gaseous SnClI, name: chloroiodotin by r2SCAN-D4//ωB97X-D3(BJ) (remark: not checked against measurements; probably a little low, as the bonds to iodine come out too short) → electron affinity (vertical) 1.54 eV, anion vertical electron detachment energy (VEDE) 1.85 eV
gaseous AuBr, name: gold monobromide by r2SCAN-D4//ωB97X-D3(BJ) (remark: not checked against measurements) → electron affinity (vertical) 2.16 eV, adiabatic EA 2.27 eV, anion vertical electron detachment energy (VEDE) 2.49 eV